Calculations on Zn at the (11-23)[1-100] symmetric tilt grain boundary in hcp Ru (substituting for Ru, 1.21 solute atoms per nm²) with r2SCAN + Landauer transport (remark: this method missed its lab check on pure metals' clean boundaries; may not be converged) yield an excess specific resistance relative to the clean boundary of -0.002 fΩ m², a specific resistance (resistance × area) of 0.648 fΩ m², a mean reflection coefficient for electrons of 53.0 % and a conductance per area from the Landauer formula of 0.8186 ×10¹⁵ S/m².